First-principles data

Compound; Symmetry; Method; Modulus of rigidity [GPa]; Young modulus [GPa]
CsLa₂Sb₂Te₂Th; R-3m, #166; r2SCAN+rVV10; 23; 58
BiAsO3; I41md; r²SCAN; 14; 35
O₅SiW; P4/n, #85; r2SCAN+U; 55; 122
NiPdSi; P4/nmm, #129; r²SCAN; 76; 203
CsO₅Sc₃; R32, #155; r²SCAN; 58; 149
B₆BeC; C2/m, #12; r²SCAN; 174; 420
GaRh₂Ti; P4/mmm, #123; GGA-PBEsol; 65; 177
HfSiTa; I4/mmm, #139; r²SCAN; 75; 196
BaFeKS₄; Pnma, #62; r2SCAN+rVV10; 14; 37
AlC₂Zr₃ MAX phase; P6₃/mmc, #194; r²SCAN; 113; 271
HLi₂Nb₃O₆; P-6m2, #187; r²SCAN; 89; 229
Ba₂AlTaO₆ (barium aluminum tantalate); Fm-3m, #225; r²SCAN; 105; 264